Calculated properties

| formula | space group | method | remark | energy relative to the composition-weighted average of VMn<sub>2</sub>Ga and VMn<sub>2</sub>Al in their Fm-3m forms [meV/atom] |
|---|---|---|---|---|
| V3Mn6AlGa2 | Immm | r2SCAN+rVV10 | doubtful: it includes the strain energy of another functional's geometry | 0.497 |